Computed values

When orthorhombic Ta2BC in Cmcm is calculated with DFT (r2SCAN), the mass density is 14.11 g/cm³, the formation energy ΔEcp relative to the most competing phases is 46 meV/atom, the atomisation energy per atom is 8.17 eV atom⁻¹ and the density of states at the Fermi level is 0.32 per eV per atom.

We ran r2SCAN+rVV10 on rhombohedral ScInSe3 in R-3m and found that its mass density is 4.88 g/cm³, its atomisation energy per atom is 4.27 eV atom⁻¹ and its density of states at the Fermi level is 0.058 per eV per atom.

We ran DFT (r2SCAN) on Cr4Ga17Ge4 in I4/m and found that its E_f is 0.07 eV atom⁻¹.

We ran hybrid DFT (HSE06) on Li2PO3F in Pnma and found that its theoretical electronic band gap is 7.21 eV.